Calculations on BaSrBiSbO6 [Cm, monoclinic] with DFT-HSE06 (remark: doubtful: the cell and its end members may not have kept one structure) yield an energy relative to the composition-weighted average of Ba2BiSbO6 and Sr2BiSbO6 in their C2/m forms of 7.754 meV per atom.